Simulation summary

formula  case  functional  remark  d_min(H_molecule–C_surface) [Å]  net charge of the adsorbed molecule by Bader charge analysis [e]
OH-terminated amorphous Al2O3 (7.2 OH nm⁻²)  H2 adsorbed on a full inhibitor layer of aniline (bound by aniline + OH* → C6H6N* + H2O; 4.5 per nm²), lateral cell area: 1.11 nm²  r2SCAN+rVV10  one patch of a glass that a learned potential made; the slab has a lower form  2.60  -0.01